DFT results

formula; system; method; remark; log₁₀[k∞(100 °C)/(cm³ molec⁻¹ s⁻¹)]; log₁₀[k∞(200 °C)/(cm³ molec⁻¹ s⁻¹)]; log₁₀[k∞(300 °C)/(cm³ molec⁻¹ s⁻¹)]; log₁₀[k∞(400 °C)/(cm³ molec⁻¹ s⁻¹)]
gas-phase ligand exchange Ir(MeCp)(cod) + Al(CH3)3 → Ir(CH3)(cod) + Al(MeCp)(CH3)2; cod: 1,5-cyclooctadiene; transition-state theory with Eckart tunneling on PW6B95-D3(BJ)//ωB97X-D3(BJ); "not checked against measurements; in ωB97M-V at 300 °C it's limited by the products' separation, so only an upper bound; part of the path wasn't followed, so the barrier may be higher"; -31.8; -26.8; -23.5; -21.2
the gas-phase reaction WF6 + SiH(NH2)3 → WHF5 + SiF(NH2)3; "second reactant: a molecular model of a hydride on nitride; surface modeled: silicon nitride"; transition-state theory with Eckart tunneling on PBE0-D3(BJ)//ωB97X-D3(BJ); "not checked against measurements; part of the path wasn't followed, so the barrier may be higher"; -21.8; -20.3; -19.4; -18.7